{"compound": "o-HfO2", "space_group": "Pca2_1", "system": "C(O)-Ta(Hf), charge 0, spin 1/2, on the O site with 3 Hf at a mean 2.10 Å, about C1 symmetry, nucleus: O with 4 Hf at 2.13 to 2.25 Å, 2.83 Å from the atom with the most spin", "method": "r²SCAN on HSE06 geometries", "remark": "this charge is never the stable one; the electron may be partly the host's own; in a test radical the isotropic part was over 25% off the all-electron value", "¹⁷O A_iso [MHz]": -12.2, "A_dip(¹⁷O) (A∥ = A_iso + 2A_dip) [MHz]": -3.83}